First-principles data

Within PBE+D3, a two-dimensional structure of Bi<sub>3</sub>SbSe<sub>3</sub>Te<sub>3</sub> (remark: doubtful) is found to have a CBM depth below vacuum of 4.78 eV.

Within HSE06@PBE, a two-dimensional structure of monoclinic MoWSe<sub>4</sub> (space group C2/m) (2 layers) is found to have a CBM depth below vacuum of 3.49 eV.

Within GGA-PBE, the (11-20) surface of CuGaS2 (space group P3m1) (3.8 Å film) is found to have a CBM depth below vacuum of 3.61 eV.

A two-dimensional structure of trigonal SnSSe (space group P3m1) (1 layer) was studied in PBE+D3(BJ) (remark: doubtful), where its CBM depth below vacuum equals 5.40 eV.